DFT results

InGaZnO₄ quenched into the amorphous state at 3 K ps⁻¹, Ga atom (with a share of the trapped electrons; neighbours O at 1.86 and 1.87 Å; nearest metal Ga at 2.56 Å; 3.53 Å from the defect) at an O vacancy holding one H (charge -1; as H on metal; the missing O was bonded to 1 Ga and 2 Zn; nearest metals Ga at 1.8 Å, Zn at 2.0 Å, Zn at 2.7 Å, Ga at 3.0 Å and Ga at 3.3 Å) by DFT-r2SCAN (remark: a learned potential made the glass; metals trap two of the electrons, and in HSE06 such forms are almost never as stable as charge +1; includes a lasting rearrangement of the glass) -> gain ΔNs in sphere-integrated s-state occupation, referenced to the same atom in the defect-free system 0.23